{"formula": "Ta2O5", "sg": "Cmcm", "xc": "r2SCAN meta-GGA", "average on-site harmonic force constant for tantalum [N/m]": 566, "average on-site harmonic force constant for oxygen [N/m]": 259}
{"formula": "CdBr2", "sg": "R-3m", "xc": "r²SCAN+rVV10", "average on-site harmonic force constant for cadmium [N/m]": 75, "average on-site harmonic force constant for bromine [N/m]": 63}
{"formula": "Li4(OH)3Cl", "sg": "P21/m", "xc": "r2SCAN meta-GGA", "average on-site harmonic force constant for lithium [N/m]": 82, "average on-site harmonic force constant for oxygen [N/m]": 367, "average on-site harmonic force constant for hydrogen [N/m]": 284, "average on-site harmonic force constant for chlorine [N/m]": 47}
{"formula": "ordered ZnSe0.25S0.75", "sg": "P-43m, #215", "xc": "r2SCAN meta-GGA", "average on-site harmonic force constant for zinc [N/m]": 108, "average on-site harmonic force constant for selenium [N/m]": 159, "average on-site harmonic force constant for sulfur [N/m]": 151}
{"formula": "LiLa2SbO6", "sg": "P21/c", "xc": "r2SCAN meta-GGA", "average on-site harmonic force constant for lithium [N/m]": 41, "average on-site harmonic force constant for lanthanum [N/m]": 184, "average on-site harmonic force constant for antimony [N/m]": 626, "average on-site harmonic force constant for oxygen [N/m]": 177}
{"formula": "Co3Ir2", "sg": "C2/m, #12", "xc": "r2SCAN meta-GGA", "average on-site harmonic force constant for cobalt [N/m]": 122, "average on-site harmonic force constant for iridium [N/m]": 194}
{"formula": "CuAs2O6", "sg": "C2/m, #12", "xc": "r2SCAN meta-GGA", "average on-site harmonic force constant for copper [N/m]": 136, "average on-site harmonic force constant for arsenic [N/m]": 589, "average on-site harmonic force constant for oxygen [N/m]": 286}
{"formula": "Y5Pt2O12", "sg": "C2/m", "xc": "r2SCAN meta-GGA", "average on-site harmonic force constant for yttrium [N/m]": 202, "average on-site harmonic force constant for platinum [N/m]": 759, "average on-site harmonic force constant for oxygen [N/m]": 193}